| Formula | Symmetry | Case | Theory | Remark | Result |
|---|---|---|---|---|---|
| Hg2Na | P6/mmm | r2SCAN-optimized geometry | r²SCAN + Boltzmann transport with a constant mean free path | this method missed its lab check; the lattice has imaginary phonons at 295 K in one or more functionals; a component's sign depends on the scattering that is assumed; the bands' parts of the mean Hall coefficient nearly cancel, so unequal scattering could change even its sign | ordinary low-field Hall coefficient RH for B ∥ a at 295 K (negative for electrons) -0.776 ×10⁻¹⁰ m³/C; ordinary part of the weak-field Hall coefficient at 295 K for H//c (RH < 0 if electron-like) 0.544 ×10⁻¹⁰ m³/C; direction-averaged ordinary low-field Hall coefficient RH at 295 K (negative for electrons) -0.336 ×10⁻¹⁰ m³/C |
| B2GeIr5Mg2 | P4/mbm | r2SCAN-optimized geometry | r²SCAN + Boltzmann transport with a constant mean free path | this method missed its lab check; a component's sign depends on the scattering that is assumed; the bands' parts of the mean Hall coefficient nearly cancel, so unequal scattering could change even its sign; so anisotropic that a polycrystal's value can lie far from the mean | ordinary low-field Hall coefficient RH for B ∥ a at 295 K (negative for electrons) 3.87 ×10⁻¹⁰ m³/C; ordinary part of the weak-field Hall coefficient at 295 K for H//c (RH < 0 if electron-like) -5.12 ×10⁻¹⁰ m³/C; direction-averaged ordinary low-field Hall coefficient RH at 295 K (negative for electrons) 0.875 ×10⁻¹⁰ m³/C |
| B2 AuZn | - | r2SCAN-optimized geometry | LAK + Boltzmann transport with a constant mean free path | the same calculation in r2SCAN missed its lab check; the lattice has imaginary phonons at 295 K in one or more functionals | ordinary Hall effect (OHE) coefficient at 295 K (weak field, negative for electrons) 0.424 ×10⁻¹⁰ m³/C |
| Heusler Cu2InLu | - | r2SCAN-optimized geometry | r²SCAN + Boltzmann transport with a constant relaxation time | this method missed its lab check on Hall coefficients for a constant mean free path; the mean Hall coefficient's sign depends on the scattering that is assumed | ordinary Hall effect (OHE) coefficient at 295 K (weak field, negative for electrons) -0.152 ×10⁻¹⁰ m³/C |
| B4Os3Sc | Cmcm | crystal structure from r2SCAN, cell edges a, c, b in order of increasing length | PBEsol + Boltzmann transport with a constant mean free path | the same calculation in r2SCAN missed its lab check; the mean Hall coefficient's sign depends on the scattering that is assumed; so anisotropic that a polycrystal's value can lie far from the mean; numerically unsure, as it hardly conducts in one direction | ordinary low-field Hall coefficient RH for B ∥ a at 295 K (negative for electrons) 6.70 ×10⁻¹⁰ m³/C; ordinary Hall effect (OHE) coefficient in a weak b-axis magnetic field at 295 K (negative for electrons) 0.858 ×10⁻¹⁰ m³/C; ordinary part of the weak-field Hall coefficient at 295 K for H//c (RH < 0 if electron-like) -3.78 ×10⁻¹⁰ m³/C; direction-averaged ordinary low-field Hall coefficient RH at 295 K (negative for electrons) 1.26 ×10⁻¹⁰ m³/C |
| GeYZn | P63/mmc | r2SCAN-optimized geometry | PBEsol + Boltzmann transport with a constant mean free path | the same calculation in r2SCAN missed its lab check; the mean Hall coefficient's sign depends on the scattering that is assumed | ordinary low-field Hall coefficient RH for B ∥ a at 295 K (negative for electrons) -5.30 ×10⁻¹⁰ m³/C; ordinary part of the weak-field Hall coefficient at 295 K for H//c (RH < 0 if electron-like) -2.52 ×10⁻¹⁰ m³/C; direction-averaged ordinary low-field Hall coefficient RH at 295 K (negative for electrons) -4.38 ×10⁻¹⁰ m³/C |
| fluorite-type PtSn2 | - | - | RPBE + Boltzmann transport with electron-phonon scattering | the same calculation in r2SCAN missed its lab check on Hall coefficients for a constant mean free path | ordinary Hall effect (OHE) coefficient at 295 K (weak field, negative for electrons) 1.99 ×10⁻¹⁰ m³/C; μ_Hall (T = 295 K, e-ph scattering only) 16 cm²/Vs |
| LaRh3Si2 | P6/mmm | r2SCAN-optimized geometry | LAK + Boltzmann transport with a constant relaxation time | the same calculation in r2SCAN missed its lab check on Hall coefficients for a constant mean free path; so anisotropic that a polycrystal's value can lie far from the mean | ordinary low-field Hall coefficient RH for B ∥ a at 295 K (negative for electrons) 0.282 ×10⁻¹⁰ m³/C; ordinary part of the weak-field Hall coefficient at 295 K for H//c (RH < 0 if electron-like) -9.19 ×10⁻¹⁰ m³/C; direction-averaged ordinary low-field Hall coefficient RH at 295 K (negative for electrons) -2.88 ×10⁻¹⁰ m³/C |
| BRh6Ti2 | Fm-3m | r2SCAN-optimized geometry | r²SCAN+SOC + Boltzmann transport with a constant mean free path | the same calculation in r2SCAN missed its lab check | ordinary Hall effect (OHE) coefficient at 295 K (weak field, negative for electrons) 0.136 ×10⁻¹⁰ m³/C |
| ReSiTi | P-62m | r2SCAN-optimized geometry | r²SCAN+SOC + Boltzmann transport with a constant mean free path | the same calculation in r2SCAN missed its lab check; so anisotropic that a polycrystal's value can lie far from the mean | ordinary low-field Hall coefficient RH for B ∥ a at 295 K (negative for electrons) 14.2 ×10⁻¹⁰ m³/C; ordinary part of the weak-field Hall coefficient at 295 K for H//c (RH < 0 if electron-like) 21.0 ×10⁻¹⁰ m³/C; direction-averaged ordinary low-field Hall coefficient RH at 295 K (negative for electrons) 16.5 ×10⁻¹⁰ m³/C |
| rock-salt zirconium(III) nitride | Fm-3m | - | PBEsol + Boltzmann transport with electron-phonon scattering | the same calculation in r2SCAN missed its lab check on Hall coefficients for a constant mean free path | ordinary Hall effect (OHE) coefficient at 295 K (weak field, negative for electrons) -1.34 ×10⁻¹⁰ m³/C; μ_Hall (T = 295 K, e-ph scattering only) 12 cm²/Vs |
| Nb3Be2 | P4/mbm | r2SCAN structure | PBEsol + Boltzmann transport with a constant relaxation time | the same calculation in r2SCAN missed its lab check on Hall coefficients for a constant mean free path | ordinary low-field Hall coefficient RH for B ∥ a at 295 K (negative for electrons) 1.52 ×10⁻¹⁰ m³/C; ordinary part of the weak-field Hall coefficient at 295 K for H//c (RH < 0 if electron-like) 2.24 ×10⁻¹⁰ m³/C; direction-averaged ordinary low-field Hall coefficient RH at 295 K (negative for electrons) 1.76 ×10⁻¹⁰ m³/C |
| Ag2Ca | Imma | relaxed using the r2SCAN functional, a the shortest axis and c the longest | r²SCAN+SOC + Boltzmann transport with a constant relaxation time | the same calculation in r2SCAN missed its lab check on Hall coefficients for a constant mean free path | ordinary low-field Hall coefficient RH for B ∥ a at 295 K (negative for electrons) -4.72 ×10⁻¹⁰ m³/C; ordinary Hall effect (OHE) coefficient in a weak b-axis magnetic field at 295 K (negative for electrons) -1.90 ×10⁻¹⁰ m³/C; ordinary part of the weak-field Hall coefficient at 295 K for H//c (RH < 0 if electron-like) -1.83 ×10⁻¹⁰ m³/C; direction-averaged ordinary low-field Hall coefficient RH at 295 K (negative for electrons) -2.82 ×10⁻¹⁰ m³/C |
| D019 AlLa3 | - | r2SCAN-optimized geometry | HSE06 + Boltzmann transport with a constant mean free path | the same calculation in r2SCAN missed its lab check; a component's sign depends on the scattering that is assumed | ordinary low-field Hall coefficient RH for B ∥ a at 295 K (negative for electrons) -0.331 ×10⁻¹⁰ m³/C; ordinary part of the weak-field Hall coefficient at 295 K for H//c (RH < 0 if electron-like) -2.92 ×10⁻¹⁰ m³/C; direction-averaged ordinary low-field Hall coefficient RH at 295 K (negative for electrons) -1.19 ×10⁻¹⁰ m³/C |
| D019 Al3Y | P63/mmc | r2SCAN structure | HSE06 + Boltzmann transport with a constant relaxation time | the same calculation in r2SCAN missed its lab check on Hall coefficients for a constant mean free path; so anisotropic that a polycrystal's value can lie far from the mean | ordinary low-field Hall coefficient RH for B ∥ a at 295 K (negative for electrons) 4.15 ×10⁻¹⁰ m³/C; ordinary part of the weak-field Hall coefficient at 295 K for H//c (RH < 0 if electron-like) 2.10 ×10⁻¹⁰ m³/C; direction-averaged ordinary low-field Hall coefficient RH at 295 K (negative for electrons) 3.47 ×10⁻¹⁰ m³/C |
| CaPdSi | P21/c | relaxed using the r2SCAN functional, b the shortest axis and c the longest | r²SCAN+SOC + Boltzmann transport with a constant mean free path | the same calculation in r2SCAN missed its lab check; a component's sign depends on the scattering that is assumed | direction-averaged ordinary low-field Hall coefficient RH at 295 K (negative for electrons) 0.787 ×10⁻¹⁰ m³/C |
| AlCaPt | Pnma | relaxed using the r2SCAN functional, b the shortest axis and c the longest | HSE06 + Boltzmann transport with a constant relaxation time | the same calculation in r2SCAN missed its lab check on Hall coefficients for a constant mean free path; the mean Hall coefficient's sign depends on the scattering that is assumed; so anisotropic that a polycrystal's value can lie far from the mean | ordinary low-field Hall coefficient RH for B ∥ a at 295 K (negative for electrons) 4.01 ×10⁻¹⁰ m³/C; ordinary Hall effect (OHE) coefficient in a weak b-axis magnetic field at 295 K (negative for electrons) -0.211 ×10⁻¹⁰ m³/C; ordinary part of the weak-field Hall coefficient at 295 K for H//c (RH < 0 if electron-like) 2.75 ×10⁻¹⁰ m³/C; direction-averaged ordinary low-field Hall coefficient RH at 295 K (negative for electrons) 2.19 ×10⁻¹⁰ m³/C |
| Zr2Ga3 | Fdd2 | r2SCAN structure, axes c < a < b | r²SCAN + Boltzmann transport with a constant relaxation time | this method missed its lab check on Hall coefficients for a constant mean free path | ordinary low-field Hall coefficient RH for B ∥ a at 295 K (negative for electrons) 1.80 ×10⁻¹⁰ m³/C; ordinary Hall effect (OHE) coefficient in a weak b-axis magnetic field at 295 K (negative for electrons) 0.414 ×10⁻¹⁰ m³/C; ordinary part of the weak-field Hall coefficient at 295 K for H//c (RH < 0 if electron-like) 6.01 ×10⁻¹⁰ m³/C; direction-averaged ordinary low-field Hall coefficient RH at 295 K (negative for electrons) 2.74 ×10⁻¹⁰ m³/C |
| fluorite-type lutetium dihydride | Fm-3m | r2SCAN-optimized geometry | PBEsol + Boltzmann transport with a constant relaxation time | the same calculation in r2SCAN missed its lab check on Hall coefficients for a constant mean free path | ordinary Hall effect (OHE) coefficient at 295 K (weak field, negative for electrons) 0.016 ×10⁻¹⁰ m³/C |
| LaZn5 | P6/mmm | r2SCAN-optimized geometry | HSE06 + Boltzmann transport with a constant relaxation time | the same calculation in r2SCAN missed its lab check on Hall coefficients for a constant mean free path | ordinary low-field Hall coefficient RH for B ∥ a at 295 K (negative for electrons) 4.12 ×10⁻¹⁰ m³/C; ordinary part of the weak-field Hall coefficient at 295 K for H//c (RH < 0 if electron-like) 10.7 ×10⁻¹⁰ m³/C; direction-averaged ordinary low-field Hall coefficient RH at 295 K (negative for electrons) 6.30 ×10⁻¹⁰ m³/C |
| Mg3Pt | P63/mmc | r2SCAN structure | r²SCAN + Boltzmann transport with a constant mean free path | this method missed its lab check; a component's sign depends on the scattering that is assumed; the bands' parts of the mean Hall coefficient nearly cancel, so unequal scattering could change even its sign | ordinary low-field Hall coefficient RH for B ∥ a at 295 K (negative for electrons) -0.357 ×10⁻¹⁰ m³/C; ordinary part of the weak-field Hall coefficient at 295 K for H//c (RH < 0 if electron-like) 1.22 ×10⁻¹⁰ m³/C; direction-averaged ordinary low-field Hall coefficient RH at 295 K (negative for electrons) 0.170 ×10⁻¹⁰ m³/C |
| Ge3Rh5 | Pbam | r²SCAN geometry, c < a < b setting | PBEsol + Boltzmann transport with a constant relaxation time | the same calculation in r2SCAN missed its lab check on Hall coefficients for a constant mean free path; a component's sign depends on the scattering that is assumed | ordinary low-field Hall coefficient RH for B ∥ a at 295 K (negative for electrons) -0.620 ×10⁻¹⁰ m³/C; ordinary Hall effect (OHE) coefficient in a weak b-axis magnetic field at 295 K (negative for electrons) 2.17 ×10⁻¹⁰ m³/C; ordinary part of the weak-field Hall coefficient at 295 K for H//c (RH < 0 if electron-like) -0.051 ×10⁻¹⁰ m³/C; direction-averaged ordinary low-field Hall coefficient RH at 295 K (negative for electrons) 0.500 ×10⁻¹⁰ m³/C |
| CaSn | Cmcm | r²SCAN geometry, c < a < b setting | PBEsol + Boltzmann transport with a constant mean free path | the same calculation in r2SCAN missed its lab check; a component's sign depends on the scattering that is assumed | ordinary low-field Hall coefficient RH for B ∥ a at 295 K (negative for electrons) -17.4 ×10⁻¹⁰ m³/C; ordinary Hall effect (OHE) coefficient in a weak b-axis magnetic field at 295 K (negative for electrons) -1.02 ×10⁻¹⁰ m³/C; ordinary part of the weak-field Hall coefficient at 295 K for H//c (RH < 0 if electron-like) -0.992 ×10⁻¹⁰ m³/C; direction-averaged ordinary low-field Hall coefficient RH at 295 K (negative for electrons) -6.47 ×10⁻¹⁰ m³/C |
| AlBaFGe | P4/nmm | r2SCAN-optimized geometry | HSE06 + Boltzmann transport with a constant relaxation time | the same calculation in r2SCAN missed its lab check on Hall coefficients for a constant mean free path; it may really have a gap in this method; the mean Hall coefficient's sign depends on the scattering that is assumed; may not be converged; so anisotropic that a polycrystal's value can lie far from the mean; numerically unsure, as it hardly conducts in one direction | ordinary low-field Hall coefficient RH for B ∥ a at 295 K (negative for electrons) -52.7 ×10⁻¹⁰ m³/C; ordinary part of the weak-field Hall coefficient at 295 K for H//c (RH < 0 if electron-like) -39.6 ×10⁻¹⁰ m³/C; direction-averaged ordinary low-field Hall coefficient RH at 295 K (negative for electrons) -48.3 ×10⁻¹⁰ m³/C |
| Li2In | Cmcm | r2SCAN structure, axes c < a < b | r²SCAN + Boltzmann transport with a constant mean free path | this method missed its lab check | ordinary low-field Hall coefficient RH for B ∥ a at 295 K (negative for electrons) 3.49 ×10⁻¹⁰ m³/C; ordinary Hall effect (OHE) coefficient in a weak b-axis magnetic field at 295 K (negative for electrons) 2.11 ×10⁻¹⁰ m³/C; ordinary part of the weak-field Hall coefficient at 295 K for H//c (RH < 0 if electron-like) 2.14 ×10⁻¹⁰ m³/C; direction-averaged ordinary low-field Hall coefficient RH at 295 K (negative for electrons) 2.58 ×10⁻¹⁰ m³/C |
| GaMg3Ni2 | Fd-3m | r2SCAN-optimized geometry | r²SCAN+SOC + Boltzmann transport with a constant mean free path | the same calculation in r2SCAN missed its lab check | ordinary Hall effect (OHE) coefficient at 295 K (weak field, negative for electrons) -0.925 ×10⁻¹⁰ m³/C |
| damiaoite (In2Pt) | - | r2SCAN-optimized geometry | HSE06 + Boltzmann transport with a constant mean free path | the same calculation in r2SCAN missed its lab check | ordinary Hall effect (OHE) coefficient at 295 K (weak field, negative for electrons) 0.650 ×10⁻¹⁰ m³/C |
| SrAl2Si2 | P-3m1 | r2SCAN structure | r²SCAN + Boltzmann transport with a constant relaxation time | this method missed its lab check on Hall coefficients for a constant mean free path; the mean Hall coefficient's sign depends on the scattering that is assumed; so anisotropic that a polycrystal's value can lie far from the mean | ordinary low-field Hall coefficient RH for B ∥ a at 295 K (negative for electrons) -6.90 ×10⁻¹⁰ m³/C; ordinary part of the weak-field Hall coefficient at 295 K for H//c (RH < 0 if electron-like) 14.3 ×10⁻¹⁰ m³/C; direction-averaged ordinary low-field Hall coefficient RH at 295 K (negative for electrons) 0.186 ×10⁻¹⁰ m³/C |
| As2HfNi4 | P42/mnm | r2SCAN-optimized geometry | r²SCAN + Boltzmann transport with a constant relaxation time | this method missed its lab check on Hall coefficients for a constant mean free path | ordinary low-field Hall coefficient RH for B ∥ a at 295 K (negative for electrons) 1.19 ×10⁻¹⁰ m³/C; ordinary part of the weak-field Hall coefficient at 295 K for H//c (RH < 0 if electron-like) 2.83 ×10⁻¹⁰ m³/C; direction-averaged ordinary low-field Hall coefficient RH at 295 K (negative for electrons) 1.74 ×10⁻¹⁰ m³/C |
| Ni3Sn | Pmmn | crystal structure from r2SCAN, cell edges a, c, b in order of increasing length | r²SCAN+SOC + Boltzmann transport with a constant mean free path | the same calculation in r2SCAN missed its lab check; the mean Hall coefficient's sign depends on the scattering that is assumed | ordinary low-field Hall coefficient RH for B ∥ a at 295 K (negative for electrons) -0.150 ×10⁻¹⁰ m³/C; ordinary Hall effect (OHE) coefficient in a weak b-axis magnetic field at 295 K (negative for electrons) -1.87 ×10⁻¹⁰ m³/C; ordinary part of the weak-field Hall coefficient at 295 K for H//c (RH < 0 if electron-like) 0.693 ×10⁻¹⁰ m³/C; direction-averaged ordinary low-field Hall coefficient RH at 295 K (negative for electrons) -0.444 ×10⁻¹⁰ m³/C |
| palladosilicide (dipalladium silicide) | - | r2SCAN-optimized geometry | LAK + Boltzmann transport with a constant relaxation time | the same calculation in r2SCAN missed its lab check on Hall coefficients for a constant mean free path; the mean Hall coefficient's sign depends on the scattering that is assumed | ordinary low-field Hall coefficient RH for B ∥ a at 295 K (negative for electrons) 2.46 ×10⁻¹⁰ m³/C; ordinary part of the weak-field Hall coefficient at 295 K for H//c (RH < 0 if electron-like) -6.50 ×10⁻¹⁰ m³/C; direction-averaged ordinary low-field Hall coefficient RH at 295 K (negative for electrons) -0.528 ×10⁻¹⁰ m³/C |
| TiS (titanium monosulphide) | P-6m2 | - | PBEsol + Boltzmann transport with electron-phonon scattering | the same calculation in r2SCAN missed its lab check on Hall coefficients for a constant mean free path | ordinary low-field Hall coefficient RH for B ∥ a at 295 K (negative for electrons) 90.6 ×10⁻¹⁰ m³/C; ordinary part of the weak-field Hall coefficient at 295 K for H//c (RH < 0 if electron-like) 44.6 ×10⁻¹⁰ m³/C; direction-averaged ordinary low-field Hall coefficient RH at 295 K (negative for electrons) 75.3 ×10⁻¹⁰ m³/C; lattice-scattering-limited Hall mobility at 295 K based on averages over directions 280 cm²/Vs |